- BaCuTe2O7 [Ama2]: HSE06 computed E_g 3.65 eV
- Sr2PdPtGa4 [Amm2]: r²SCAN elastic constant C44 18.4 GPa, elastic constant C55 23.7 GPa, elastic constant C66 50.2 GPa
- Mg5Bi [Cmmm]: r²SCAN Bi 6s orbital occupancy per atom 1.9, Bi 6s-band center vs. E_F (occupied states) -11.50 eV, Bi 6p orbital occupancy per atom 4.6, Bi 6p-band center vs. E_F (occupied states) -3.29 eV
- Ra2AmNbO6 [Fm-3m]: HSE06 computed minimum direct energy gap 2.57 eV
- LaNiAu [C2/m]: r²SCAN reflectance at 450 nm 51 %, reflectance at 550 nm 55 %, reflectance at 633 nm 55 %, reflectance at 650 nm 55 %
- Ti3AsN [Cmcm]: r²SCAN elastic constant C44 107 GPa, elastic constant C55 124 GPa, elastic constant C66 143 GPa
- BaSrGeS4 [P21/m]: r2SCAN+rVV10 shifted to the HSE06 gap index of refraction for b-polarized light (589 nm) 2.25, RI at 589 nm (almost normal to the bc plane) 2.26, index of refraction at 589 nm for light polarized 9° from the c-axis 2.30
- Y3Mg7Ru [P63/mmc]: r²SCAN (remark: metallic, and in good metals electrons carry most of the heat) Wiedemann–Franz electronic thermal conductivity at 300 K 20 W/mK, bulk modulus divided by modulus of rigidity 1.76, longitudinal wave velocity 4.86 km s⁻¹, v_t 2.76 km s⁻¹, mean acoustic wave velocity 3.07 km s⁻¹, Θ_D 314 K, minimum lattice thermal conductivity κ_min 0.68 W/mK
- Sr4O3F2 [C2/m]: r2SCAN shifted to the HSE06 gap refractive index at 589 nm in a direction 50° from the a axis 1.68, index of refraction at 589 nm for light polarized 16° from the c-axis 1.69, index of refraction for b-polarized light (589 nm) 1.69
- Li2CoSiO4 [Pna21]: r2SCAN+U EFG V_zz (Co) -1.54 ×10²¹ V/m², asymmetry parameter of the electric field gradient at Co 0.27, absolute value of eQV_zz/h at the cobalt nucleus 15.6 MHz, maximum cobalt nuclear quadrupole resonance (NQR) frequency 3.32 MHz, EFG V_zz (Si) 0.31 ×10²¹ V/m², asymmetry parameter of the electric field gradient at Si 0.67
- CaPt3Ge [P4mm]: r²SCAN formation energy from the elements -0.84 eV atom⁻¹
- Na3Cr2MoO6 [C2/m]: r2SCAN+U magnetization M 0.25 μ_B/atom
- IrGaAl4 [I41/amd]: r²SCAN V/N 17.5 Å^3/atom
- MoCo2B4 [Immm]: r²SCAN imaginary dielectric function ε_2 (interband only) at 0.5 eV 33, imaginary dielectric function ε_2 (interband only) at 0.75 eV 35, imaginary dielectric function ε_2 (interband only) at 1 eV 35, imaginary dielectric function ε_2 (interband only) at 1.25 eV 33, imaginary dielectric function ε_2 (interband only) at 1.5 eV 32, imaginary dielectric function ε_2 (interband only) at 2 eV 26
- BaPtGe [P213]: r²SCAN elastic constant C11 98.9 GPa, elastic constant C12 60.2 GPa, elastic constant C44 29.2 GPa
- K2MgBeAs2 [Ibam]: r²SCAN E(VB) − E(VB−1) 0.00 eV